| formula | symmetry | functional | average bond length from In to its 3 closest atoms [angstrom] |
|---|---|---|---|
| Zr4Rh4In3Ga | Imm2, no. 44 | r²SCAN | 2.661 |